Computed values

According to r2SCAN, MgTiRh (space group P4/nmm) has a PDOS(E_F) of titanium 3d orbitals per eV per atom of Ti of 0.90 and a PDOS(E_F) of rhodium 4d orbitals per eV per atom of Rh of 0.22. At the r2SCAN level, Rh6In2Sn3B2 (space group P-62m) shows a PDOS(E_F) of rhodium 4d orbitals per eV per atom of Rh of 0.32, a PDOS(E_F) of indium 5s orbitals per eV per atom of In of 0.024, a PDOS(E_F) of indium 5p orbitals per eV per atom of In of 0.21, a PDOS(E_F) of tin 5s orbitals per eV per atom of Sn of 0.046, a PDOS(E_F) of tin 5p orbitals per eV per atom of Sn of 0.23 and a PDOS(E_F) of boron 2p orbitals per eV per atom of B of 0.15. At the r2SCAN level, Ba3Co4Ge4 (space group I-43m) shows a PDOS(E_F) of barium 5d orbitals per eV per atom of Ba of 0.23, a PDOS(E_F) of cobalt 3d orbitals per eV per atom of Co of 0.72, a PDOS(E_F) of germanium 4s orbitals per eV per atom of Ge of 0.027 and a PDOS(E_F) of germanium 4p orbitals per eV per atom of Ge of 0.24. According to r2SCAN, TaCoSi (space group Pnma) has a PDOS(E_F) of tantalum 5d orbitals per eV per atom of Ta of 0.24, a PDOS(E_F) of cobalt 3d orbitals per eV per atom of Co of 0.36 and a PDOS(E_F) of silicon 3p orbitals per eV per atom of Si of 0.033. According to r2SCAN, Ta2RhAu (space group Pmmm) has a PDOS(E_F) of tantalum 5d orbitals per eV per atom of Ta of 0.85, a PDOS(E_F) of rhodium 4d orbitals per eV per atom of Rh of 0.37 and a PDOS(E_F) of gold 5d orbitals per eV per atom of Au of 0.15. At the r2SCAN level, YScRuIr (space group F-43m) shows a PDOS(E_F) of yttrium 4d orbitals per eV per atom of Y of 0.34, a PDOS(E_F) of scandium 3d orbitals per eV per atom of Sc of 0.31, a PDOS(E_F) of ruthenium 4d orbitals per eV per atom of Ru of 0.42 and a PDOS(E_F) of iridium 5d orbitals per eV per atom of Ir of 0.22. According to r2SCAN, Co2In9 (space group P2_1/c) has a PDOS(E_F) of cobalt 3d orbitals per eV per atom of Co of 0.74, a PDOS(E_F) of indium 5s orbitals per eV per atom of In of 0.070 and a PDOS(E_F) of indium 5p orbitals per eV per atom of In of 0.19. According to r2SCAN, CaIrIn5 (space group P4/mmm) has a PDOS(E_F) of calcium 3d orbitals per eV per atom of Ca of 0.33, a PDOS(E_F) of iridium 5d orbitals per eV per atom of Ir of 0.38, a PDOS(E_F) of indium 5s orbitals per eV per atom of In of 0.043 and a PDOS(E_F) of indium 5p orbitals per eV per atom of In of 0.25.